Simulation summary

DFT-r2SCAN gives a Ga atom (bonded to 4 O; 3.77 Å from the defect) at interstitial H (charge -1; as a hydroxyl; nearest metals Ga at 2.4 Å, Ga at 2.6 Å, Zn at 2.7 Å, Ga at 3.0 Å and Ga at 3.2 Å) in amorphous Ga-Zn mixed oxide with a molar Ga-to-Zn ratio of 5:1 (remark: such values missed their lab check; a learned potential made the glass; metals trap two of the electrons; includes a lasting rearrangement of the glass) a ⁷¹Ga C_Q of 24.8 MHz and an asymmetry η$_{Q}$ of the quadrupole coupling tensor of 0.37.
rev-vdW-DF2 predicts that CH$_{3}$OH* → CH$_{3}$O* + H* on Rh(211) precovered with 9.4 CO/nm² (1.07 nm² of surface per periodic cell) (remark: the layer rearranges into a higher form than its reference, and a lower one may exist) has a TS O···H distance (bond cleavage) of 1.45 Å, an absolute value of the transition-state imaginary frequency, frozen slab of 1097 cm^-1, a net Bader charge on the adsorbate in the activated complex of -0.11 e and a ZPVE correction to the forward barrier height of -0.20 eV.
r2SCAN+rVV10 gives O$_{2}$ on an initially clean, non-crystalline Al$_{2}$O$_{3}$ surface (adsorbed as the whole molecule, 0.90 per square nanometre) (remark: one small patch, and a learned potential made the glass) a minimum O-Al distance between adsorbate O and surface Al of 2.23 Å and a largest O-O bond length change, adsorbed minus free molecule of 0.003 Å.
DFT-r2SCAN predicts that aluminum arsenide (F$\bar{4}$3m) ([210] tensile deformation with full transverse and shear relaxation) has a lowest vibrational frequency of a small supercell strained 22.5% in tension (rigid translations removed, imaginary shown as negative) of 2.49 THz.
DFT (LDA) predicts that Zn-substituted perovskite SrZrO$_{3}$ (1 Zn on Sr sites per 8 formula units) (zero-stress equilibrium, Pm structure, pseudocubic a ≤ b ≤ c, single domain, 0 K, fixed strain) (remark: the same calculation in r2SCAN+rVV10 missed its lab check) has a mean static relative permittivity of 28.6, a static ε$_{r}$ (E ∥ a) of 28.8, a static permittivity ε$_{b}$ of 29.2 and a static dielectric tensor component ε$_{cc}$ of 27.8.
DFT-r2SCAN gives the Y vacancy (V$_\text{Y}$) in cubic yttrium oxide (6-fold O-coordinated Y site, mean distance 2.28 Å, total magnetic moment 3 μB for q = +2 and 2 μB for q = +1) (remark: the spin is unsure; one charge would lose its carrier to a band; this method missed its lab check) a trap level E$_{t}$ − E$_{v}$ (+/2+) of -0.08 eV and a trap depth E$_{c}$ − E$_{t}$ (+/2+) of 4.75 eV.
DFT-r2SCAN gives Si on La's site next to Zr on La's site in hexagonal La2O3 (P-3m1) (charge +2, C1 but nearly Cs symmetry, atom: the defect's Si, with 4 O as neighbours) a maximum eigenvalue of the atom's 3×3 on-site Hessian block (all other atoms frozen) of 45.6 eV/Å², an intermediate principal value of the onsite force-constant tensor Φ$_{ii}$ (all other atoms clamped) of 39.8 eV/Å² and a minimum principal value of the onsite force-constant tensor Φ$_{ii}$ (all other atoms clamped) of 33.6 eV/Å².
DFT-r2SCAN predicts that the O–vacancy pair (O$_\text{C}$–V$_\text{C}$) in carbon (Fd$\bar{3}$m) (M$_{tot}$ = 0 μ_B at q = +2, M$_{tot}$ = 1 μ_B at q = +1) (remark: may be a broken-symmetry spin state; one charge would lose its carrier to a band; this method missed its lab check) has a trap level E$_{t}$ − E$_{v}$ (+/2+) of -0.05 eV and a trap depth E$_{c}$ − E$_{t}$ (+/2+) of 4.41 eV.